With r²SCAN+rVV10, we obtain for Pt on Sb's site in stibnite Sb2S3 (Pnma) (on the 4c site with 5 S neighbours at a mean 2.70 Å) (remark: this charge state isn't settled) a distance from the Pt atom to its nearest neighbour, S (charge +1) of 2.34 Å, a displacement of the Pt atom from the lattice site (charge +1) of 0.40 Å, a distance from the Pt atom to its nearest neighbour, S (charge 0) of 2.38 Å, a displacement of the Pt atom from the lattice site (charge 0) of 0.35 Å, a distance from the Pt atom to its nearest neighbour, S (charge -1) of 2.36 Å and a displacement of the Pt atom from the lattice site (charge -1) of 0.15 Å.